{"formula": "tetragonal Zn3Pd12W", "sg": "P4/mmm, No. 123", "xc": "r2SCAN", "W 5d orbital occupancy per atom": 4.7, "normalized first moment of the occupied W 5d projected density of states about EF [eV]": -3.56, "Pd 4d orbital occupancy per atom": 9.3, "normalized first moment of the occupied Pd 4d projected density of states about EF [eV]": -2.84, "Zn 3d orbital occupancy per atom": 10, "normalized first moment of the occupied Zn 3d projected density of states about EF [eV]": -6.92}
{"formula": "rhombohedral VNa2KBr6", "sg": "R3, No. 146", "xc": "r2SCAN+U+rVV10", "K 3p orbital occupancy per atom": 6.0, "mean energy of the filled potassium 3p states measured from the valence band edge [eV]": -12.13, "V 3d orbital occupancy per atom": 3.4, "mean energy of the filled vanadium 3d states measured from the valence band edge [eV]": -1.57, "Br 4p orbital occupancy per atom": 5.6, "mean energy of the filled bromine 4p states measured from the valence band edge [eV]": -1.56}
{"formula": "tetragonal AuFeBr4", "sg": "P-42c, No. 112", "xc": "r2SCAN+U+rVV10", "Fe 3d orbital occupancy per atom": 6.0, "mean energy of the filled iron 3d states measured from the valence band edge [eV]": -6.09, "Au 5d orbital occupancy per atom": 9.8, "mean energy of the filled gold 5d states measured from the valence band edge [eV]": -2.05, "Br 4p orbital occupancy per atom": 5.4, "mean energy of the filled bromine 4p states measured from the valence band edge [eV]": -2.64}
{"formula": "tetragonal Ga5Sr2Ge3", "sg": "P-4m2, No. 115", "xc": "r2SCAN", "Ga 4s orbital occupancy per atom": 1.2, "normalized first moment of the occupied Ga 4s projected density of states about EF [eV]": -6.50, "Ga 4p orbital occupancy per atom": 2.2, "normalized first moment of the occupied Ga 4p projected density of states about EF [eV]": -3.61, "Ge 4s orbital occupancy per atom": 1.4, "normalized first moment of the occupied Ge 4s projected density of states about EF [eV]": -8.81}
{"formula": "monoclinic CeLaN2I", "sg": "P21/m, No. 11", "xc": "r2SCAN+rVV10", "Ce 4f orbital occupancy per atom": 1.0, "mean energy of the filled cerium 4f states measured from the valence band edge [eV]": -0.88, "N 2p orbital occupancy per atom": 3.7, "mean energy of the filled nitrogen 2p states measured from the valence band edge [eV]": -1.39, "I 5p orbital occupancy per atom": 5.3, "mean energy of the filled iodine 5p states measured from the valence band edge [eV]": -3.09}
{"formula": "C16H8O10V2", "sg": "I4122", "xc": "r2SCAN+rVV10", "V 3d orbital occupancy per atom": 3.1, "mean energy of the filled vanadium 3d states measured from the valence band edge [eV]": -2.24, "H 1s orbital occupancy per atom": 0.5, "mean energy of the filled hydrogen 1s states measured from the valence band edge [eV]": -6.71, "C 2p orbital occupancy per atom": 2.4, "mean energy of the filled carbon 2p states measured from the valence band edge [eV]": -5.81}
{"formula": "FeSeO4·H2O", "sg": "C2/c", "xc": "r2SCAN+U", "O 2p orbital occupancy per atom": 5.0, "mean energy of the filled oxygen 2p states measured from the valence band edge [eV]": -4.51}
{"formula": "rhombohedral MgGeS3O12", "sg": "R3c, No. 161", "xc": "r2SCAN", "O 2p orbital occupancy per atom": 4.9, "mean energy of the filled oxygen 2p states measured from the valence band edge [eV]": -3.03}
{"formula": "cubic CoMoVTi", "sg": "F-43m, No. 216", "xc": "r2SCAN", "Ti 3d orbital occupancy per atom": 2.9, "normalized first moment of the occupied Ti 3d projected density of states about EF [eV]": -2.13, "V 3d orbital occupancy per atom": 3.8, "normalized first moment of the occupied V 3d projected density of states about EF [eV]": -2.01, "Mo 4d orbital occupancy per atom": 5.6, "normalized first moment of the occupied Mo 4d projected density of states about EF [eV]": -2.20}
{"formula": "orthorhombic AcP3O9", "sg": "C2221, No. 20", "xc": "r2SCAN", "O 2p orbital occupancy per atom": 4.9, "mean energy of the filled oxygen 2p states measured from the valence band edge [eV]": -2.84}
{"formula": "MnPt2Au", "sg": "P4/mmm", "xc": "r2SCAN", "Mn 3d orbital occupancy per atom": 5.5, "normalized first moment of the occupied Mn 3d projected density of states about EF [eV]": -2.99, "Pt 5d orbital occupancy per atom": 9.1, "normalized first moment of the occupied Pt 5d projected density of states about EF [eV]": -2.93, "Au 5d orbital occupancy per atom": 9.6, "normalized first moment of the occupied Au 5d projected density of states about EF [eV]": -4.72}
{"formula": "C8H14N2O5", "sg": "Cc", "xc": "r2SCAN+rVV10", "C 2p orbital occupancy per atom": 2.5, "mean energy of the filled carbon 2p states measured from the valence band edge [eV]": -5.29, "H 1s orbital occupancy per atom": 0.6, "mean energy of the filled hydrogen 1s states measured from the valence band edge [eV]": -5.78, "O 2p orbital occupancy per atom": 4.7, "mean energy of the filled oxygen 2p states measured from the valence band edge [eV]": -4.09}
{"formula": "triclinic C12H17N3O7", "sg": "P-1, No. 2", "xc": "r2SCAN+rVV10", "C 2p orbital occupancy per atom": 2.5, "mean energy of the filled carbon 2p states measured from the valence band edge [eV]": -5.56, "H 1s orbital occupancy per atom": 0.5, "mean energy of the filled hydrogen 1s states measured from the valence band edge [eV]": -6.69, "O 2p orbital occupancy per atom": 4.7, "mean energy of the filled oxygen 2p states measured from the valence band edge [eV]": -4.69}
{"formula": "tetragonal Al2RhCo", "sg": "P4/mmm, No. 123", "xc": "r2SCAN", "Co 3d orbital occupancy per atom": 8.1, "normalized first moment of the occupied Co 3d projected density of states about EF [eV]": -1.94, "Rh 4d orbital occupancy per atom": 8.5, "normalized first moment of the occupied Rh 4d projected density of states about EF [eV]": -3.32, "Al 3p orbital occupancy per atom": 2.2, "normalized first moment of the occupied Al 3p projected density of states about EF [eV]": -4.44}
{"formula": "monoclinic V5C2", "sg": "C2/c, No. 15", "xc": "r2SCAN", "V 3d orbital occupancy per atom": 3.9, "normalized first moment of the occupied V 3d projected density of states about EF [eV]": -2.11, "C 2p orbital occupancy per atom": 3.4, "normalized first moment of the occupied C 2p projected density of states about EF [eV]": -4.46}
{"formula": "rhombohedral HfIn2MnO6", "sg": "R3, No. 146", "xc": "r2SCAN+U", "Hf 5d orbital occupancy per atom": 1.7, "mean energy of the filled hafnium 5d states measured from the valence band edge [eV]": -4.24, "O 2p orbital occupancy per atom": 5.0, "mean energy of the filled oxygen 2p states measured from the valence band edge [eV]": -3.19}
{"formula": "triclinic CdC2O2N2H6I2", "sg": "P-1, No. 2", "xc": "r2SCAN+rVV10", "Cd 4d orbital occupancy per atom": 10, "mean energy of the filled cadmium 4d states measured from the valence band edge [eV]": -7.50, "C 2p orbital occupancy per atom": 2.1, "mean energy of the filled carbon 2p states measured from the valence band edge [eV]": -6.77, "O 2p orbital occupancy per atom": 4.7, "mean energy of the filled oxygen 2p states measured from the valence band edge [eV]": -4.17}
{"formula": "LBO (lithium triborate)", "sg": "Pna21, No. 33", "xc": "r2SCAN", "B 2p orbital occupancy per atom": 1.1, "mean energy of the filled boron 2p states measured from the valence band edge [eV]": -5.06, "O 2p orbital occupancy per atom": 4.9, "mean energy of the filled oxygen 2p states measured from the valence band edge [eV]": -3.11}
{"formula": "tetragonal GaAu3Cu12", "sg": "P4/mmm, No. 123", "xc": "r2SCAN", "Ga 4p orbital occupancy per atom": 2.8, "normalized first moment of the occupied Ga 4p projected density of states about EF [eV]": -4.17}
{"formula": "rhombohedral Co3TeO8", "sg": "R-3m, No. 166", "xc": "r2SCAN+U+rVV10", "O 2p orbital occupancy per atom": 4.9, "normalized first moment of the occupied O 2p projected density of states about EF [eV]": -3.80}
{"formula": "triclinic C42H30N2O2", "sg": "P-1, No. 2", "xc": "r2SCAN+rVV10", "C 2p orbital occupancy per atom": 2.8, "mean energy of the filled carbon 2p states measured from the valence band edge [eV]": -4.39, "H 1s orbital occupancy per atom": 0.7, "mean energy of the filled hydrogen 1s states measured from the valence band edge [eV]": -5.56, "O 2p orbital occupancy per atom": 4.7, "mean energy of the filled oxygen 2p states measured from the valence band edge [eV]": -3.78}
{"formula": "tetragonal SnGaAg2", "sg": "P4/mmm, No. 123", "xc": "r2SCAN", "Sn 5s orbital occupancy per atom": 1.5, "normalized first moment of the occupied Sn 5s projected density of states about EF [eV]": -7.21, "Sn 5p orbital occupancy per atom": 2.8, "normalized first moment of the occupied Sn 5p projected density of states about EF [eV]": -3.73}
{"formula": "orthorhombic ZnPtSc", "sg": "Cmcm, No. 63", "xc": "r2SCAN", "Sc 3d orbital occupancy per atom": 1.9, "normalized first moment of the occupied Sc 3d projected density of states about EF [eV]": -2.36, "Pt 5d orbital occupancy per atom": 9.1, "normalized first moment of the occupied Pt 5d projected density of states about EF [eV]": -3.70, "Zn 3d orbital occupancy per atom": 10, "normalized first moment of the occupied Zn 3d projected density of states about EF [eV]": -7.53}
{"formula": "orthorhombic GaOsThY", "sg": "Amm2, No. 38", "xc": "r2SCAN", "Os 5d orbital occupancy per atom": 7.0, "normalized first moment of the occupied Os 5d projected density of states about EF [eV]": -2.14, "Ga 4s orbital occupancy per atom": 1.1, "normalized first moment of the occupied Ga 4s projected density of states about EF [eV]": -6.61, "Ga 4p orbital occupancy per atom": 2.2, "normalized first moment of the occupied Ga 4p projected density of states about EF [eV]": -2.18}